Computed values

PBEsol run on A15 PtMo3 [Pm-3n], Ga-for-Pt substitution (Ga_Pt), 1 out of 8 finished: substitution energy = -0.28 eV
PBEsol run on ZrNbAlC [P-3m1], Ge substituting for Al, 1 in 8 finished: substitution energy = -0.58 eV
vdW-DF-cx run on pyrite-type plumbic oxide, Sc-for-Pb substitution (Sc_Pb), 1 out of 8 (remark: doubtful: it includes the strain energy of another functional's geometry) finished: substitution energy = -5.66 eV
MACE-MPA-0 (machine-learned potential) run on Zn3La2Ge [Pmm2], Cd-for-Zn substitution (Cd_Zn) (next to 2 Ge and 1 Zn), 1 out of 12 finished: substitution energy = 0.31 eV
BEEF-vdW run on D022 TaAl3 [I4/mmm], Bi substituting for Al (site 1 of 2), 1 in 27 finished: substitution energy = 3.73 eV
MACE-MPA-0+D3(BJ) (machine-learned potential) run on ZnLa2BaO5 [I4/mcm], Au-for-Zn substitution (Au_Zn), 1 out of 4 finished: substitution energy = 3.64 eV
MACE-MPA-0 (machine-learned potential) run on 6H-carborundum, Cr-for-Si substitution (Cr_Si) (site 3 of 3), 1 out of 24 finished: substitution energy = 2.69 eV
PBEsol run on ScYLa2O6 [R3], Sr-for-La substitution (Sr_La) (site 2 of 2), 1 out of 6 finished: substitution energy = 3.47 eV
AM05 run on L12 Ni3Pt, Fe-for-Pt substitution (Fe_Pt), 1 out of 8 (remark: doubtful: it includes the strain energy of another functional's geometry) finished: substitution energy = 0.11 eV
MACE-MPA-0 (machine-learned potential) run on LN-type zinc metatitanate, Ir-for-Zn substitution (Ir_Zn), 1 out of 8 finished: substitution energy = 3.30 eV
PBEsol run on YSc2Al [P4mm], Sn substituting for Al, 1 in 8 finished: substitution energy = -0.63 eV
OFR2 run on ZrSc2Mg [P4/mmm], Hf-for-Zr substitution (Hf_Zr), 1 out of 8 (remark: doubtful: it includes the strain energy of another functional's geometry) finished: substitution energy = 0.08 eV
r2SCAN+rVV10 run on 4H-stannic sulfide, Te-for-Sn substitution (Te_Sn), 1 out of 18 finished: substitution energy = 1.89 eV
MS-PBEl run on NbZrB2 [C2], C-for-B substitution (C_B) (9-fold site), 1 out of 14 finished: substitution energy = 0.97 eV
r2SCAN+rVV10 run on Pb5Mg2S5Se2 [Cm], Cl-for-S substitution (Cl_S) (site 5 of 5), 1 out of 15 finished: substitution energy = -0.25 eV
LDA run on zinc-blende GaN [F-43m], Mn substituting for Ga, 1 in 16 (remark: doubtful: it includes the strain energy of another functional's geometry) finished: substitution energy = 2.43 eV